Calculated properties

HBr adsorbed on GaN(0001), with three F for every four top Ga atoms, coverage 0.95 per nm², reacted: split into Br (on Ga) and H (on F), 1 Br-H bond opened | r²SCAN+rVV10 (remark: not checked against measurements; the slab has an unscreened polarization field) | reactive chemisorption energy, gas-phase reference (negative = exothermic) -1.88 eV
InMe3 adsorbed on bare β-Si3N4(10-10), coverage 0.76 per nm², reacted: split into InCH3 (on N) and 2 × CH3 (on Si), 2 In-C bonds opened | ωB97M-V//r²SCAN+rVV10 (remark: not checked against measurements) | reactive chemisorption energy, gas-phase reference (negative = exothermic) -7.44 eV
HBr adsorbed on hydroxylated monoclinic ZrO2(001), with 7.5 bridging OH per nm², coverage 0.93 per nm², reacted: split into Br (on Zr) and H (on O), 1 Br-H bond opened | RPBE-D3//r²SCAN+rVV10 (remark: not checked against measurements; other products may be lower) | reactive chemisorption energy, gas-phase reference (negative = exothermic) -1.26 eV
HCOOH* on bixbyite Y₂O₃(111) fluorinated with 3.1 bridging F per nm², coverage 0.52 per nm², reacted: split into CHO2 (on Y) and H (on O), 1 O-H bond opened | RPBE-D3//r²SCAN+rVV10 (remark: not checked against measurements; other products may be lower) | reactive chemisorption energy, gas-phase reference (negative = exothermic) -2.21 eV
CF2 adsorbed on Si(111), with one OH on each top Si atom, coverage 0.87 per nm², reacted: its C on 2 Si, inserted into a surface bond, and in the surface 1 Si-Si bond opened | ωB97M-V//r²SCAN+rVV10 (remark: not checked against measurements; an idealized termination; other products may be lower) | reactive chemisorption energy, gas-phase reference (negative = exothermic) -1.54 eV
atomic N adsorbed on hydroxylated α-Al2O3(1-102), with 4.1 terminal OH and 4.1 bridging OH per nm², coverage 0.82 per nm², reacted: NH (with H from the surface, on Al and O) | r²SCAN+rVV10 (remark: not checked against measurements; other products may be lower) | reactive chemisorption energy, gas-phase reference (negative = exothermic) -2.39 eV
acetic acid adsorbed on bare rutile GeO2(110), coverage 0.93 per nm², reacted: split into C2H3O2 (on Ge) and H (on O), 1 O-H bond opened | HSE06-D3//r²SCAN+rVV10 (remark: depends on the slab's thickness; other products may be lower) | reactive chemisorption energy, gas-phase reference (negative = exothermic) -2.57 eV
H₂(ads) on clean Ni(111), coverage 1.20 per nm², reacted: split into 2 × H (on Ni), 1 H-H bond opened | RPBE (remark: the same calculation in r2SCAN+rVV10 missed its lab check; other products may be lower) | reactive chemisorption energy, gas-phase reference (negative = exothermic) -0.76 eV
aniline adsorbed on α-cristobalite SiO2(101) with 4.9 OCH3 per nm², coverage 0.61 per nm², reacted: split into C7H9N (with CH3 from the surface, unbound) and H (on O), 1 N-H bond opened | rev-vdW-DF2//r²SCAN+rVV10 (remark: not checked against measurements; other products may be lower) | reactive chemisorption energy, gas-phase reference (negative = exothermic) -0.97 eV
O₂/Ge(111)-(2×2) adatom/rest-atom reconstruction (bare), coverage 0.60 per nm², reacted: 2 of its O on 1 Ge, inserted into a surface bond, and in the surface 1 Ge-Ge bond opened | RPBE-D3//r²SCAN+rVV10 (remark: the same calculation in r2SCAN+rVV10 missed its lab check; other products may be lower) | reactive chemisorption energy, gas-phase reference (negative = exothermic) -1.67 eV
O3 adsorbed on bare tetragonal SrTiO3(001), SrO-ended, coverage 0.83 per nm², reacted: split into O (on O and Sr) and O2 (on Sr), 1 O-O bond opened | r²SCAN+rVV10 (remark: the real surface's reconstruction is left out; other products may be lower) | reactive chemisorption energy, gas-phase reference (negative = exothermic) -2.04 eV
EtSH adsorbed on bare diamond(100), with symmetric dimers (2×1), coverage 0.99 per nm², reacted: split into C2H5S (on C) and H (on C), 1 S-H bond opened | ωB97M-V//r²SCAN+rVV10 (remark: the same calculation in r2SCAN+rVV10 missed its lab check; other products may be lower) | reactive chemisorption energy, gas-phase reference (negative = exothermic) -3.85 eV
hexafluoroacetylacetone (enol) adsorbed on hydroxylated bixbyite In2O3(111), with 3.4 bridging OH per nm², coverage 0.56 per nm², reacted: split into C5HO2F6 (on In) and H (on O), 1 O-H bond opened | r²SCAN+rVV10 (remark: not checked against measurements; other products may be lower) | reactive chemisorption energy, gas-phase reference (negative = exothermic) -2.07 eV
atomic N adsorbed on AlN(10-10), with one NH2 on each top Al and one H on each top N, coverage 1.08 per nm², reacted: N2H2 (with NH2 from the surface, on Al) | r²SCAN+rVV10 (remark: not checked against measurements; other products may be lower) | reactive chemisorption energy, gas-phase reference (negative = exothermic) -2.45 eV